DFT results

SnFeLaN (P4/nmm, tetragonal) (AFM, alternating (110) planes) was studied in r2SCAN meta-GGA, where its density ρ equals 7.243 g/cc and its nearest-neighbor distance averaged over all atoms equals 2.312 Å.
Cu$_3$Mg$_5$ (Cmmm, orthorhombic) was studied in MACE-MPA-0 (machine-learned potential), where its mean atomic volume equals 17.2 Å³ per atom.
Zn$_2$Co$_3$ (P4/mmm, tetragonal) was studied in MACE-MPA-0 (machine-learned potential), where its lowest q = 0 optical phonon frequency ν$_{opt}$ (minus sign if imaginary) equals 61.82 cm-1.
AlFe$_4$VSi$_2$ (R$\bar{3}$m, rhombohedral) (R$\bar{3}$m-ordered, unlike-pair fraction 100%) was studied in GGA-PBEsol, where its mean atomic volume equals 10.6 Å³ per atom.